DFT results

- H-transfer step from adsorbed Ru(CH2CHCH2)2 to the Ru(0001) surface, Ru(CH2CHCH2)2* → Ru(CH2CHCH2)(CH2CCH2)* + H*: harmonic transition-state theory on RPBE//rev-vdW-DF2 (remark: the barrier may be far too high, as the path may not begin at the reactant's lowest pose) log10 of the forward rate constant in s⁻¹ (200 °C) 9.4, log10 of the forward rate constant in s⁻¹ (300 °C) 10.1, log10 of the forward rate constant in s⁻¹ (400 °C) 10.6, log10 of the backward rate constant in s⁻¹ (300 °C, per site at unit coverages) 6.4
- H-transfer step from adsorbed CH3C to the Mo(111) surface, CH3C* → CH2C* + H*: harmonic transition-state theory on optB88-vdW//rev-vdW-DF2 (remark: the same calculation in rev-vdW-DF2 missed its lab check on barriers) log10 of the forward rate constant in s⁻¹ (200 °C) 9.9, log10 of the forward rate constant in s⁻¹ (300 °C) 10.4, log10 of the forward rate constant in s⁻¹ (400 °C) 10.7, log10 of the backward rate constant in s⁻¹ (300 °C, per site at unit coverages) 6.8